Relaxed structures from a DFT study of interstitial C near the interface of nitrided SiO2 on the polar faces of 4H-SiC

They can include metastable forms and reference structures, such as a clean host or a free molecule. Learned potentials proposed many of the starting structures, and made any amorphous part.

A periodic cell (C84H3N13O62Si122), relaxed in r2SCAN:
284
Lattice="11.0972 0 0 -0.4268 11.089 0 -0.4669 -0.38 26.8402" pbc="T T T"
C 7.979 0.713 0.542
C 2.018 2.071 0.709
C 6.333 6.527 0.749
C 3.277 7.299 0.687
C 0.199 7.959 0.678
C 10.121 2.951 0.792
N 4.996 1.391 0.92
C 1.206 5.07 0.861
N 8.366 8.798 0.883
N 5.396 9.58 0.862
N 2.44 10.263 0.938
N 10.535 10.983 0.895
N 7.086 3.621 0.967
N 4.184 4.297 0.97
N 9.241 5.836 1.002
Si 7.095 10.02 1.249
Si 9.72 1.148 1.305
Si 6.672 1.916 1.346
Si 5.018 7.865 1.272
Si 1.984 8.563 1.324
Si 10.037 9.301 1.29
Si 1.567 0.338 1.356
Si 3.748 2.602 1.358
Si 0.755 3.344 1.421
Si 8.768 4.148 1.425
Si 5.833 4.79 1.431
Si 2.934 5.527 1.422
Si 8.04 7.088 1.399
Si 4.129 10.772 1.355
Si -0.168 6.262 1.46
C 1.567 0.394 3.247
C 9.674 1.148 3.21
C 6.699 1.871 3.239
C 4.983 7.786 3.19
C 1.981 8.511 3.224
C 10.116 9.253 3.207
C 7.119 10.043 3.18
C 4.131 10.748 3.243
C 3.701 2.606 3.255
C 0.735 3.347 3.29
C 8.822 4.101 3.294
C 5.845 4.842 3.299
C 2.871 5.577 3.291
C -0.129 6.301 3.313
C 7.971 7.07 3.275
Si 8.828 10.502 3.841
Si 6.266 0.154 3.87
Si 3.276 0.884 3.887
Si 0.29 1.62 3.883
Si 8.397 2.367 3.885
Si 5.413 3.103 3.895
Si 2.442 3.843 3.911
Si 10.537 4.575 3.919
Si 7.547 5.341 3.917
Si 4.571 6.077 3.899
Si 1.58 6.8 3.903
Si 9.681 7.552 3.901
Si 6.689 8.311 3.851
Si 3.7 9.02 3.854
Si 0.712 9.755 3.869
C 8.826 10.499 5.75
C 6.264 0.152 5.771
C 3.277 0.89 5.784
C 0.289 1.625 5.778
C 8.401 2.366 5.779
C 5.415 3.107 5.786
C 2.434 3.85 5.797
C 10.538 4.584 5.802
C 7.548 5.337 5.8
C 4.565 6.078 5.789
C 1.576 6.807 5.794
C 9.68 7.551 5.79
C 6.684 8.297 5.76
C 3.7 9.019 5.762
C 0.717 9.757 5.771
Si 1.571 0.392 6.402
Si 9.679 1.13 6.394
Si 6.694 1.874 6.404
Si 3.709 2.614 6.414
Si 0.724 3.351 6.412
Si 8.825 4.096 6.406
Si 5.838 4.839 6.41
Si 2.859 5.578 6.415
Si -0.135 6.317 6.41
Si 7.967 7.066 6.406
Si 4.982 7.8 6.405
Si 1.998 8.531 6.411
Si 10.106 9.277 6.401
Si 7.117 10.015 6.393
Si 4.13 10.744 6.401
C 1.573 0.395 8.29
C 9.68 1.13 8.279
C 6.691 1.878 8.29
C 3.708 2.619 8.301
C 0.723 3.356 8.297
C 8.82 4.101 8.286
C 5.833 4.84 8.296
C 2.856 5.578 8.301
C -0.139 6.322 8.294
C 7.967 7.065 8.298
C 4.979 7.796 8.297
C 1.996 8.533 8.308
C 10.107 9.282 8.294
C 7.115 10.014 8.287
C 4.127 10.744 8.296
Si -0.129 -0.085 8.933
Si 7.973 0.649 8.923
Si 4.984 1.381 8.926
Si 2.004 2.112 8.926
Si 10.098 2.859 8.894
Si 7.112 3.608 8.915
Si 4.131 4.345 8.941
Si 1.148 5.095 8.918
Si 9.251 5.827 8.916
Si 6.257 6.566 8.929
Si 3.275 7.299 8.946
Si 0.282 8.047 8.932
Si 8.399 8.794 8.925
Si 5.408 9.514 8.932
Si 2.419 10.257 8.946
C -0.121 -0.074 10.834
C 7.974 0.655 10.816
C 4.981 1.38 10.814
C 2.007 2.111 10.816
C 10.097 2.864 10.763
C 7.109 3.613 10.804
C 4.134 4.349 10.844
C 1.146 5.106 10.804
C 9.251 5.829 10.816
C 6.259 6.566 10.824
C 0.27 8.055 10.837
C 8.401 8.803 10.82
C 5.403 9.504 10.832
C 3.267 7.292 10.851
C 2.413 10.253 10.853
Si 0.715 3.363 11.345
Si 9.692 1.157 11.441
Si 6.684 1.888 11.428
Si 8.825 4.086 11.388
Si -0.139 6.326 11.441
Si 7.968 7.077 11.421
Si 7.105 10.023 11.445
Si 1.576 0.407 11.518
Si 3.709 2.619 11.459
Si 5.846 4.845 11.465
Si 2.846 5.564 11.492
Si 4.974 7.775 11.482
Si 1.977 8.521 11.474
Si 10.102 9.309 11.466
Si 4.13 10.745 11.451
C 0.71 3.374 13.164
C 9.703 1.178 13.322
C 6.682 1.904 13.297
C 3.725 2.622 13.334
C 8.818 4.084 13.306
C 7.974 7.091 13.286
C 7.096 10.03 13.333
C 4.131 10.733 13.336
C 5.881 4.858 13.379
C 2.842 5.532 13.41
C -0.155 6.339 13.395
C 4.96 7.751 13.404
C 1.959 8.5 13.355
C 10.096 9.345 13.376
C 1.587 0.417 13.475
Si 10.548 4.561 13.656
Si 6.246 0.182 13.942
Si 8.396 2.366 13.912
Si 7.608 5.375 13.908
Si 9.64 7.638 13.942
Si 3.675 9.01 13.916
Si 8.783 10.575 13.94
Si 3.328 0.909 13.996
Si 5.427 3.145 13.982
Si 2.357 3.774 13.968
Si 6.679 8.296 13.965
Si 0.313 1.745 14.053
Si 4.548 5.999 14.055
Si 1.579 6.75 14.062
Si 0.711 9.754 14.065
H 6.699 8.281 15.446
O 7.944 5.462 15.511
O 3.482 8.968 15.539
O 3.662 0.954 15.61
O 8.388 2.221 15.553
O 8.552 10.76 15.578
N 6.307 0.435 15.684
N 5.368 3.124 15.743
C 1.738 3.372 15.667
O 4.559 5.707 15.692
N 9.495 7.773 15.653
C 0.73 2.49 15.774
N 1.657 6.808 15.825
N 0.727 9.424 15.809
Si 7.925 0.781 16.19
Si 5.053 1.484 16.288
Si 2.132 8.446 16.276
Si 9.019 6.292 16.398
O 10.398 5.394 16.571
H 0.212 2.261 16.703
Si 5.006 4.515 16.734
Si -0.609 8.736 16.697
Si 0.657 6.175 17.121
O 6.156 5.198 17.67
O 0.036 7.601 17.673
O 7.93 0.893 17.77
O 8.304 6.707 17.757
O 2.583 8.441 17.802
O 9.787 9.638 17.843
O 4.902 1.526 17.903
O 3.977 3.968 17.893
Si 6.921 6.343 18.503
O 1.164 5.615 18.584
O 6.038 7.697 18.656
O 0.309 0.615 18.82
Si 4.007 2.6 18.763
O 2.53 1.99 18.995
Si 10.03 10.443 19.219
Si 7.639 0.389 19.27
Si 2.488 8.845 19.346
O 6.041 10.349 19.31
O 2.109 10.415 19.409
Si 1.742 0.732 19.578
Si 5.569 8.835 19.713
O 9.018 -0.255 19.772
O 7.443 5.8 19.927
Si 0.691 6.359 19.991
O 3.978 8.736 19.95
O 7.434 1.728 20.145
O 10.15 6.207 20.1
O 1.444 7.82 20.058
O 4.65 2.791 20.227
O -0.372 9.785 20.566
Si 8.815 5.516 20.741
O 8.941 3.889 20.865
O 6.243 8.451 21.126
O 1.406 0.855 21.175
Si 7.937 2.705 21.347
O 1.197 5.653 21.37
Si 5.144 2.607 21.746
Si 0.211 10.657 21.83
O 6.566 3.374 21.918
O 5.449 1.062 22.154
O 8.577 6.137 22.206
O 7.59 10.436 22.153
O 8.677 1.835 22.502
Si 6.607 9.207 22.489
O 10.526 0.014 22.782
O 4.001 3.111 22.758
O 1.268 9.895 22.796
Si 8.975 0.322 23.003
Si 1.298 5.783 22.974
O 5.308 9.798 23.243
O 2.347 6.925 23.431
O 7.344 8.166 23.437
Si 5.281 0.228 23.529
O 1.842 4.375 23.525
Si 7.732 6.612 23.477
O 6.396 5.712 23.656
O -0.092 6.123 23.721
O 3.72 0.222 23.866
Si 3.19 3.664 24.029
Si 2.035 10.357 24.154
O 8.62 0.009 24.57
O 4.585 7.322 24.691
O 6.135 0.859 24.775
O 4.2 4.685 24.776
Si 5.297 5.868 24.821
O 8.637 6.536 24.794
Si 2.986 7.524 24.781
O 2.567 9.058 24.934
O 1.504 0.137 25.118
O 2.643 2.542 25.062
Si 10.128 6.055 25.08
O -0.061 2.161 25.201
O 8.262 2.37 25.341
Si 7.597 0.867 25.507
O 9.979 4.473 25.454
Si 1.419 1.659 25.671
Si 9.727 2.916 25.811
O 2.52 6.701 26.111
O -0.294 7.152 26.109
O 6.131 5.871 26.201
H 0.784 4.695 26.611

A periodic cell (C84H3N13O62Si122, charge +2), relaxed in HSE06:
284
Lattice="11.0972 0 0 -0.4268 11.089 0 -0.4669 -0.38 26.8402" pbc="T T T"
C 7.978 0.714 0.558
C 2.021 2.076 0.727
C 3.278 7.302 0.698
C 0.195 7.957 0.686
C 10.12 2.952 0.815
C 6.328 6.53 0.76
N 4.997 1.394 0.948
C 1.204 5.072 0.885
N 8.363 8.801 0.91
N 5.395 9.582 0.891
N 10.534 10.985 0.92
N 7.086 3.623 0.995
N 4.184 4.299 0.999
N 9.238 5.837 1.03
N 2.439 10.265 0.965
Si 9.719 1.149 1.318
Si 5.016 7.868 1.29
Si 1.98 8.564 1.334
Si 10.036 9.301 1.303
Si 7.093 10.023 1.264
Si 1.567 0.34 1.369
Si 6.672 1.917 1.361
Si 3.749 2.604 1.375
Si 0.755 3.345 1.436
Si 8.767 4.15 1.443
Si 5.833 4.793 1.449
Si 2.935 5.531 1.437
Si 8.037 7.091 1.413
Si 4.128 10.774 1.374
Si -0.171 6.263 1.476
C 9.673 1.151 3.228
C 4.981 7.789 3.209
C 1.979 8.513 3.239
C 10.115 9.255 3.224
C 7.118 10.046 3.198
C 1.566 0.398 3.264
C 6.699 1.874 3.258
C 3.7 2.609 3.276
C 0.734 3.35 3.309
C 8.821 4.104 3.315
C 5.845 4.845 3.321
C 2.869 5.58 3.31
C -0.132 6.303 3.333
C 7.968 7.073 3.293
C 4.129 10.751 3.264
Si 8.827 10.506 3.847
Si 6.264 0.157 3.877
Si 3.273 0.888 3.894
Si 0.287 1.622 3.89
Si 8.396 2.37 3.892
Si 5.412 3.105 3.901
Si 2.441 3.846 3.918
Si 10.536 4.577 3.927
Si 7.547 5.344 3.925
Si 4.57 6.08 3.907
Si 1.578 6.804 3.908
Si 9.679 7.555 3.907
Si 6.687 8.316 3.857
Si 3.697 9.023 3.859
Si 0.711 9.758 3.873
C 6.262 0.157 5.782
C 3.275 0.894 5.796
C 0.287 1.629 5.792
C 8.399 2.37 5.793
C 5.413 3.111 5.8
C 2.431 3.854 5.812
C 10.537 4.587 5.817
C 7.548 5.34 5.814
C 4.563 6.082 5.802
C 1.574 6.811 5.806
C 9.678 7.555 5.802
C 6.683 8.302 5.77
C 3.698 9.023 5.771
C 0.715 9.762 5.781
C 8.824 10.504 5.763
Si 1.569 0.397 6.398
Si 9.677 1.135 6.394
Si 6.691 1.878 6.4
Si 3.706 2.617 6.41
Si 0.722 3.354 6.408
Si 8.824 4.099 6.405
Si 5.838 4.843 6.405
Si 2.857 5.583 6.41
Si -0.137 6.322 6.406
Si 7.965 7.071 6.402
Si 4.982 7.806 6.398
Si 1.995 8.537 6.403
Si 10.105 9.281 6.396
Si 7.115 10.019 6.389
Si 4.128 10.748 6.394
C 1.571 0.402 8.3
C 9.679 1.139 8.294
C 6.689 1.884 8.297
C 3.704 2.623 8.312
C 0.721 3.36 8.31
C 8.822 4.104 8.3
C 5.834 4.845 8.301
C 2.852 5.583 8.311
C -0.14 6.326 8.304
C 7.965 7.07 8.303
C 4.979 7.801 8.298
C 1.992 8.54 8.309
C 10.105 9.286 8.297
C 7.113 10.019 8.291
C 4.126 10.748 8.3
Si -0.132 -0.084 8.92
Si 7.969 0.652 8.911
Si 4.983 1.383 8.909
Si 1.998 2.119 8.915
Si 10.101 2.866 8.892
Si 7.111 3.613 8.906
Si 4.134 4.352 8.92
Si 1.142 5.097 8.906
Si 9.247 5.834 8.906
Si 6.256 6.572 8.917
Si 3.275 7.311 8.922
Si 0.28 8.053 8.919
Si 8.397 8.799 8.914
Si 5.407 9.519 8.921
Si 2.419 10.262 8.931
C -0.125 -0.073 10.827
C 7.967 0.659 10.81
C 4.983 1.38 10.811
C 2 2.119 10.837
C 10.1 2.871 10.794
C 7.109 3.619 10.808
C 4.136 4.355 10.836
C 1.139 5.102 10.823
C 9.248 5.835 10.816
C 6.256 6.572 10.82
C 3.269 7.313 10.835
C 0.268 8.061 10.835
C 8.397 8.81 10.814
C 5.398 9.509 10.828
C 2.413 10.256 10.845
Si 0.708 3.362 11.342
Si 9.678 1.145 11.415
Si 6.686 1.893 11.414
Si 3.722 2.615 11.396
Si 8.818 4.101 11.375
Si 5.852 4.856 11.45
Si 2.855 5.597 11.414
Si -0.149 6.343 11.418
Si 7.963 7.088 11.406
Si 7.099 10.025 11.429
Si 4.127 10.743 11.438
Si 1.573 0.39 11.489
Si 4.977 7.784 11.469
Si 1.973 8.529 11.457
Si 10.093 9.312 11.451
C 9.684 1.168 13.294
C 6.676 1.91 13.282
C 3.731 2.621 13.332
C 0.714 3.372 13.313
C 8.828 4.09 13.312
C 7.966 7.101 13.272
C 1.956 8.498 13.341
C 7.079 10.036 13.316
C 4.12 10.739 13.328
C 1.584 0.396 13.446
C 5.886 4.864 13.368
C 2.852 5.579 13.378
C -0.162 6.353 13.395
C 4.955 7.757 13.396
C 10.086 9.351 13.363
Si 2.445 3.844 13.597
Si 10.518 4.616 13.66
Si 6.237 0.187 13.934
Si 8.384 2.362 13.906
Si 7.609 5.394 13.896
Si 9.617 7.658 13.939
Si 3.669 9.012 13.91
Si 8.758 10.565 13.929
Si 3.315 0.889 13.986
Si 0.273 1.632 13.966
Si 5.458 3.158 13.987
Si 6.673 8.306 13.955
Si 4.578 6.015 14.051
Si 1.558 6.779 14.057
Si 0.701 9.732 14.05
H 6.692 8.29 15.434
O 8.349 2.214 15.532
O 7.947 5.471 15.492
O 3.469 8.971 15.526
O 3.626 1.014 15.591
N 9.472 7.799 15.646
O 8.521 10.761 15.555
N 6.281 0.438 15.667
C 0.321 2.004 15.73
N 5.363 3.129 15.73
O 4.526 5.682 15.671
N 1.645 6.795 15.813
N 0.721 9.41 15.781
Si 7.902 0.776 16.188
Si 5.042 1.49 16.28
Si 2.125 8.447 16.267
Si 9.009 6.309 16.384
O 10.416 5.416 16.488
Si 5.003 4.512 16.735
Si -0.631 8.778 16.687
C 0.391 2.526 16.815
Si 0.618 6.236 17.127
O 6.126 5.198 17.676
O 8.301 6.669 17.75
O -0.01 7.632 17.661
O 7.905 0.886 17.758
H 0.444 2.956 17.789
O 3.915 3.93 17.824
O 2.553 8.414 17.787
O 9.822 9.701 17.83
O 4.891 1.532 17.885
Si 6.918 6.333 18.518
O 1.113 5.616 18.556
O 6.052 7.691 18.65
Si 4.001 2.59 18.768
O 0.307 0.64 18.894
O 2.531 1.966 18.997
Si 10.032 10.458 19.249
Si 7.624 0.374 19.265
Si 2.481 8.823 19.338
O 6.024 10.34 19.28
O 2.102 10.391 19.379
Si 1.759 0.705 19.619
Si 5.567 8.829 19.707
O 8.571 10.807 19.749
O 7.444 5.781 19.924
O 3.974 8.707 19.913
Si 0.672 6.345 20.009
O 1.427 7.8 20.029
O 7.428 1.712 20.133
O 10.139 6.179 20.098
O 4.646 2.809 20.213
O -0.371 9.797 20.588
O 8.936 3.862 20.843
Si 8.807 5.487 20.755
O 6.234 8.466 21.116
O 1.467 0.822 21.211
Si 7.925 2.688 21.341
O 1.191 5.657 21.38
Si 5.135 2.616 21.747
O 6.558 3.376 21.888
Si 0.217 10.654 21.866
O 5.434 1.075 22.16
O 8.57 6.099 22.215
O 7.626 10.411 22.153
O 8.649 1.824 22.5
Si 6.62 9.203 22.487
O 3.993 3.128 22.745
O 10.532 0.058 22.782
O 1.25 9.88 22.837
Si 8.974 0.321 23.011
Si 1.294 5.779 22.993
O 5.331 9.812 23.235
O 7.341 8.14 23.415
Si 5.284 0.23 23.534
O 1.844 4.369 23.518
Si 7.732 6.592 23.487
O 2.334 6.923 23.451
O 6.404 5.692 23.685
O -0.092 6.109 23.742
O 3.725 0.2 23.869
Si 3.189 3.664 24.03
Si 2.038 10.35 24.182
O 8.615 0.01 24.573
O 4.581 7.311 24.682
O 6.138 0.86 24.78
O 4.198 4.678 24.78
Si 5.292 5.861 24.833
O 8.644 6.541 24.798
Si 2.988 7.519 24.795
O 2.567 9.051 24.957
O 1.518 0.141 25.143
O 2.644 2.544 25.064
Si 10.127 6.053 25.099
O -0.055 2.17 25.228
O 8.272 2.364 25.362
Si 7.597 0.867 25.513
O 9.975 4.478 25.488
Si 1.425 1.665 25.684
Si 9.731 2.918 25.832
O 2.54 6.708 26.138
O -0.302 7.145 26.137
O 6.102 5.878 26.225
H 0.777 4.697 26.636

A periodic cell (C84H3N13O62Si122, charge +1, net moment 1 μB), relaxed in HSE06:
284
Lattice="11.0972 0 0 -0.4268 11.089 0 -0.4669 -0.38 26.8402" pbc="T T T"
C 7.982 0.713 0.556
C 2.023 2.074 0.726
C 3.279 7.304 0.698
C 0.196 7.957 0.687
C 10.122 2.952 0.815
C 6.329 6.531 0.76
N 4.999 1.392 0.946
C 1.206 5.072 0.882
N 8.365 8.8 0.909
N 5.397 9.581 0.889
N 10.536 10.983 0.918
N 7.088 3.622 0.993
N 4.186 4.298 0.996
N 9.239 5.837 1.029
N 2.441 10.263 0.961
Si 9.722 1.147 1.321
Si 5.017 7.868 1.294
Si 1.982 8.563 1.339
Si 10.038 9.3 1.307
Si 7.095 10.021 1.268
Si 1.569 0.339 1.371
Si 6.675 1.916 1.362
Si 3.751 2.603 1.378
Si 0.757 3.345 1.438
Si 8.768 4.149 1.446
Si 5.834 4.792 1.45
Si 2.937 5.531 1.438
Si 8.038 7.09 1.415
Si 4.13 10.773 1.377
Si -0.17 6.262 1.478
C 9.675 1.149 3.227
C 4.982 7.788 3.209
C 1.981 8.512 3.239
C 10.117 9.253 3.223
C 7.12 10.045 3.196
C 1.568 0.396 3.263
C 6.701 1.872 3.255
C 3.702 2.607 3.274
C 0.737 3.348 3.307
C 8.823 4.102 3.314
C 5.846 4.843 3.318
C 2.871 5.579 3.307
C -0.13 6.302 3.331
C 7.969 7.071 3.292
C 4.131 10.749 3.263
Si 8.829 10.503 3.85
Si 6.266 0.155 3.881
Si 3.276 0.886 3.898
Si 0.29 1.62 3.893
Si 8.398 2.368 3.895
Si 5.414 3.104 3.905
Si 2.443 3.845 3.921
Si 10.538 4.575 3.929
Si 7.548 5.342 3.928
Si 4.571 6.079 3.91
Si 1.58 6.802 3.912
Si 9.68 7.553 3.91
Si 6.688 8.314 3.861
Si 3.699 9.021 3.864
Si 0.713 9.756 3.878
C 6.264 0.154 5.782
C 3.277 0.891 5.795
C 0.289 1.626 5.789
C 8.4 2.367 5.791
C 5.415 3.108 5.797
C 2.434 3.851 5.809
C 10.539 4.584 5.814
C 7.548 5.338 5.811
C 4.564 6.079 5.8
C 1.576 6.808 5.805
C 9.679 7.553 5.8
C 6.683 8.3 5.77
C 3.699 9.021 5.772
C 0.717 9.758 5.78
C 8.825 10.5 5.76
Si 1.571 0.394 6.403
Si 9.679 1.131 6.396
Si 6.693 1.875 6.406
Si 3.709 2.615 6.416
Si 0.724 3.352 6.413
Si 8.824 4.097 6.407
Si 5.838 4.84 6.412
Si 2.859 5.58 6.417
Si -0.135 6.319 6.41
Si 7.966 7.068 6.407
Si 4.982 7.802 6.407
Si 1.998 8.533 6.412
Si 10.106 9.278 6.401
Si 7.117 10.017 6.395
Si 4.13 10.745 6.402
C 1.574 0.396 8.296
C 9.68 1.132 8.286
C 6.691 1.879 8.297
C 3.708 2.62 8.308
C 0.723 3.356 8.304
C 8.82 4.102 8.292
C 5.832 4.841 8.301
C 2.856 5.579 8.307
C -0.139 6.323 8.3
C 7.966 7.067 8.301
C 4.978 7.797 8.301
C 1.995 8.534 8.312
C 10.106 9.283 8.297
C 7.114 10.016 8.292
C 4.128 10.745 8.301
Si -0.129 -0.085 8.925
Si 7.973 0.649 8.918
Si 4.983 1.382 8.922
Si 2.005 2.113 8.921
Si 10.099 2.861 8.887
Si 7.11 3.609 8.909
Si 4.131 4.347 8.937
Si 1.148 5.095 8.911
Si 9.249 5.83 8.907
Si 6.256 6.567 8.924
Si 3.275 7.3 8.94
Si 0.282 8.05 8.924
Si 8.398 8.795 8.919
Si 5.408 9.514 8.928
Si 2.421 10.257 8.939
C -0.122 -0.075 10.829
C 7.974 0.656 10.816
C 4.98 1.381 10.814
C 2.006 2.111 10.822
C 10.096 2.866 10.767
C 7.106 3.615 10.804
C 4.132 4.35 10.844
C 1.143 5.103 10.808
C 9.25 5.831 10.811
C 6.257 6.566 10.821
C 3.266 7.292 10.848
C 0.27 8.058 10.833
C 8.399 8.805 10.814
C 5.402 9.503 10.829
C 2.416 10.25 10.847
Si 0.712 3.357 11.327
Si 9.691 1.152 11.424
Si 6.684 1.889 11.418
Si 3.712 2.618 11.445
Si 8.817 4.091 11.364
Si -0.14 6.335 11.414
Si 7.964 7.081 11.407
Si 7.103 10.021 11.434
Si 4.131 10.743 11.441
Si 1.579 0.396 11.496
Si 5.844 4.848 11.456
Si 2.846 5.569 11.478
Si 4.973 7.775 11.474
Si 1.978 8.521 11.462
Si 10.097 9.309 11.452
C 0.695 3.372 13.183
C 9.703 1.175 13.315
C 6.682 1.907 13.287
C 3.718 2.623 13.33
C 8.821 4.09 13.297
C 7.968 7.095 13.271
C 1.956 8.495 13.345
C 7.091 10.031 13.32
C 4.13 10.731 13.327
C 5.88 4.858 13.371
C 2.836 5.537 13.408
C -0.16 6.345 13.388
C 4.955 7.749 13.398
C 10.091 9.346 13.361
C 1.589 0.402 13.452
Si 10.531 4.592 13.599
Si 6.246 0.184 13.93
Si 8.393 2.366 13.9
Si 2.373 3.791 13.924
Si 7.605 5.385 13.892
Si 9.625 7.645 13.929
Si 3.671 9.007 13.908
Si 8.773 10.567 13.928
Si 3.333 0.901 13.984
Si 0.31 1.705 13.974
Si 5.431 3.147 13.976
Si 4.553 6 14.05
Si 6.674 8.299 13.952
Si 0.705 9.74 14.045
Si 1.572 6.759 14.058
H 6.699 8.284 15.431
O 8.397 2.22 15.536
O 7.954 5.46 15.489
O 3.468 8.965 15.526
O 3.666 0.962 15.596
C 1.707 3.246 15.593
N 9.483 7.783 15.637
O 8.549 10.765 15.56
N 6.309 0.441 15.666
C 0.78 2.314 15.73
N 5.369 3.124 15.73
O 4.545 5.689 15.68
N 1.638 6.806 15.82
N 0.715 9.423 15.785
Si 7.924 0.784 16.177
Si 5.06 1.485 16.276
Si 2.118 8.452 16.261
Si 9.017 6.296 16.38
O 10.41 5.406 16.526
H 0.49 1.869 16.68
Si 5.016 4.512 16.728
Si -0.63 8.761 16.678
Si 0.624 6.224 17.128
O 6.147 5.196 17.671
O 8.303 6.686 17.739
O -0.003 7.63 17.665
O 7.925 0.902 17.751
O 3.953 3.948 17.849
O 2.547 8.447 17.786
O 9.792 9.678 17.818
O 4.912 1.533 17.886
Si 6.925 6.339 18.504
O 1.136 5.635 18.568
O 6.052 7.695 18.647
O 0.322 0.63 18.794
Si 4.011 2.593 18.754
O 2.533 1.978 18.949
Si 10.035 10.468 19.207
Si 7.637 0.392 19.253
Si 2.482 8.845 19.335
O 6.049 10.344 19.276
O 2.109 10.415 19.401
Si 1.748 0.732 19.569
O 9.022 -0.236 19.746
Si 5.573 8.837 19.696
O 7.452 5.8 19.92
O 3.98 8.731 19.905
Si 0.684 6.362 20.001
O 1.437 7.82 20.041
O 7.422 1.726 20.127
O 10.147 6.198 20.104
O 4.628 2.788 20.22
O -0.365 9.823 20.553
Si 8.814 5.502 20.745
O 8.934 3.876 20.843
O 6.23 8.472 21.114
O 1.413 0.879 21.155
Si 7.922 2.702 21.331
O 1.195 5.67 21.378
Si 5.134 2.614 21.743
Si 0.212 10.692 21.826
O 6.553 3.384 21.881
O 7.621 10.42 22.143
O 5.447 1.078 22.165
O 8.572 6.105 22.212
O 8.644 1.835 22.492
Si 6.619 9.21 22.48
O 10.528 0.063 22.764
O 3.999 3.124 22.753
O 1.265 9.935 22.794
Si 8.972 0.331 22.997
Si 1.295 5.782 22.986
O 5.335 9.816 23.24
O 2.337 6.923 23.449
O 7.347 8.151 23.409
Si 5.292 0.236 23.537
O 1.845 4.371 23.512
Si 7.735 6.601 23.481
O 6.401 5.708 23.682
O -0.089 6.111 23.743
O 3.734 0.215 23.875
Si 3.19 3.67 24.029
Si 2.036 10.37 24.159
O 8.618 0.017 24.562
O 4.578 7.325 24.682
O 6.144 0.862 24.785
O 4.195 4.692 24.775
Si 5.29 5.875 24.831
O 8.645 6.547 24.794
Si 2.983 7.53 24.79
O 2.549 9.06 24.926
O 1.515 0.153 25.126
O 2.645 2.554 25.067
Si 10.127 6.056 25.098
O -0.052 2.178 25.228
O 8.275 2.366 25.361
Si 7.605 0.867 25.514
O 9.971 4.482 25.486
Si 1.427 1.671 25.684
Si 9.732 2.922 25.835
O 2.537 6.725 26.136
O -0.303 7.148 26.137
O 6.1 5.887 26.222
H 0.778 4.696 26.633
